First-principles data

Crystal  Space group  Case  Method  Result
Ag$_2$CeK$_2$S$_4$  C2/m  uniaxial [001] strain of -1.5%  DFT (PBEsol)  strain energy per atom 0.969 meV per atom; σ (uniaxial, tension positive) -0.714 GPa
LiMgSc8Au2Zn4  P2/m  -  r2SCAN meta-GGA  mass per unit volume 5.565 g cm⁻³; average nearest-neighbor distance 2.859 Å; a-axis length 8.298 Å; lattice parameter b 4.786 Å; lattice constant c 8.335 Å; lattice angle β of the conventional cell 109.4 °
InSnZr  Cmcm  -  DFT (PBEsol)  formation enthalpy -0.44 eV per atom
AlGaPZr$_6$  P$\bar{6}$  -  r2SCAN meta-GGA  average volume per atom 20.2 Å³/atom
ordered Hf$_{0.75}$Zr$_{0.25}$O$_2$  Pm  -  HSE06 hybrid DFT  average volume per atom 9.8 Å³/atom
AlMg$_2$Pd  P4/mmm  -  SevenNet-0 (machine-learned potential)  frequency of the lowest Γ-point optical mode (negative values denote imaginary frequencies) 101.8 cm⁻¹
Bi$_2$SbSc$_6$Te$_3$  C2/m  (001) in-plane biaxial strain of -3%  r2SCAN+SOC  average volume per atom 25.3 Å³/atom
AlGe$_2$Pt$_7$  I4/mmm  -  PET-OMat-S (machine-learned potential)  formation enthalpy -0.51 eV per atom